LAK on r2SCAN geometries gives a Zn atom (bonded to 3 O; 2.84 Å from the defect) at interstitial H (charge +1; as a hydroxyl; nearest metals In at 2.6 Å, Ga at 2.7 Å, Zn at 2.7 Å, Zn at 2.8 Å and Ga at 3.0 Å) in InGaZnO4 (amorphous) (remark: such values missed their lab check; a learned potential made the glass) a quadrupole coupling C_Q of ⁶⁷Zn of 56.6 MHz.